Q: What does (RPA+rSE)@PBEsol//r²SCAN+rVV10 give for the reaction HF(g) → HF(surface, split or whole) on (0001) surface of GaN, three quarters of its topmost gallium atoms capped by NH2 and the remainder by NH3, following adsorption of 3.8 HF per square nanometer (1.05 nm² cell) (remark: not checked against measurements; the polar slab has an unscreened field)?
A: The mean reaction energy (from zero up to this coverage) is -1.46 eV.